Calculated properties

cubic Cs2ZrI6 (element: Cs) was studied in r²SCAN+rVV10, harmonic, where its RMS displacement of Cs along one axis at 298 K (r2SCAN+rVV10) equals 0.200 Å.